Simulation summary

When Sr3As2O8 (R-3m) (lattice parameters set to Sr3Nb2O8 values) is calculated with mBJ, the average electron effective mass is 0.49 m_0. When 21R-SiC (under 2 GPa) is calculated with revTPSS, the average electron effective mass is 0.48 m_0. When SiC (phase not stated) at ambient pressure is measured, the electron mass is 0.6 m_e (mean value). We ran r2SCAN meta-GGA on GaAlLi2K4P4 (I222) (under biaxial strain of +1.5% in the (001) plane) and found that its average electron effective mass is 0.65 m_0. We ran HSE06 hybrid DFT on GaY3O6 (Cmc21) and found that its average electron effective mass is 0.46 m_0. When C11H15CuCl2N2O2 (P1) is calculated with r2SCAN+D3(BJ) (remark: doubtful: the result may have an error that comes from the set-up or the analysis), the average electron effective mass is 7.78 m_0. When GeSiCSn (I212121) (uniaxial strain ε = +1% along [010]) is calculated with HSE06 hybrid DFT, the average electron effective mass is 0.34 m_0. When Mg4RbAs3 (P4/mmm) is calculated with r2SCAN meta-GGA, the average electron effective mass is 0.38 m_0. We ran M11-L on C9H6AuClN3PS3 (P-1) (at 6 GPa) and found that its average electron effective mass is 3.59 m_0. When K3AlF6 (R-3) is calculated with DFT (PBEsol), the average electron effective mass is 0.55 m_0. We ran r2SCAN+D3(BJ) on C4H3N3 (Pc) (uniaxial strain ε = +3% along [001]) (remark: doubtful) and found that its average electron effective mass is 3.32 m_0. When LaLiSe2 (R-3m) is calculated with DFT (PBEsol), the average electron effective mass is 0.45 m_0. We ran r2SCAN meta-GGA on CrBaLi2O4 (I-42m) and found that its average electron effective mass is 1.72 m_0. We ran HSE06 hybrid DFT on Na2SiMoN4 (I-4) (+4.5% biaxial strain in the (001) plane) and found that its average electron effective mass is 1.00 m_0. We ran rev-vdW-DF2 on Sc2S2Se (R-3m) and found that its average electron effective mass is 0.77 m_0. We ran r2SCAN+D3(BJ)-ATM on SiCl2F3At (Cmce) (at 0.5 GPa) and found that its average electron effective mass is 1.33 m_0. We ran GLLB-SC on ZnCd2Mg3Te6 (P-4m2) and found that its average electron effective mass is 0.16 m_0. We ran DFT (PBEsol) on NbLi3S2Se2 (Cmm2) (under biaxial strain of +1.6% in the (100) plane) and found that its average electron effective mass is 1.74 m_0. We ran HSE06 hybrid DFT on β-SnS (Cmcm) (+2% biaxial strain in the (010) plane) (remark: doubtful) and found that its average electron effective mass is 0.23 m_0. Measurements on unstrained SnS (Pnma) find an electron mass of 0.45 m_e (density-of-states, approximate). When SnAu2SrSe4 (I222) is calculated with r2SCAN meta-GGA, the average electron effective mass is 0.41 m_0. We ran DFT (PBEsol) on Bi2NiRuTi2 (I-42d) (lattice parameters set to Ti2RuNiSb2 values) and found that its average electron effective mass is 0.86 m_0. When C2H6N10O2 (P-1) is calculated with TASK (remark: doubtful), the average electron effective mass is 5.22 m_0. We ran r2SCAN meta-GGA on PdBaO3 (P63mc) (lattice parameters set to CaPdO3 values) and found that its average electron effective mass is 1.04 m_0. When Ge6SSe4Te (P3m1) is calculated with DFT-LDA (remark: doubtful: the gap is so narrow that the bands may be inverted), the average electron effective mass is 0.29 m_0. We ran HSE06 hybrid DFT on Be3HgTe4 (P-43m) and found that its average electron effective mass is 0.17 m_0. We ran DFT (PBEsol) on BaSiV2O8 (P-3m1) (remark: doubtful) and found that its average electron effective mass is 2.75 m_0. We ran r2SCAN meta-GGA on ordered Ga0.625Al0.375As (R3m) (uniaxial strain ε = +0.5% along [11-20]) and found that its average electron effective mass is 0.08 m_0. When monoclinic ZrO2 (P21/c) (+4.5% shear strain between [100] and [010]) is calculated with DFT (PBEsol) (remark: doubtful), the average electron effective mass is 1.46 m_0. When Nb2NiO6 (P-421m) is calculated with r2SCAN meta-GGA (remark: doubtful), the average electron effective mass is 1.27 m_0. We ran r2SCAN meta-GGA on V2CaBaO7 (C2) (remark: doubtful) and found that its average electron effective mass is 3.23 m_0. When C4H8N2O4 (C2/m) is calculated with HSE06+D3 (remark: doubtful), the average electron effective mass is 1.71 m_0. When ZnAs2F12 (P-1) (under 3 GPa) is calculated with optB88-vdW, the average electron effective mass is 0.73 m_0. We ran rSCAN on Al3InP3Sb (Pmm2) (uniaxial strain ε = -1% along [001]) and found that its average electron effective mass is 0.33 m_0.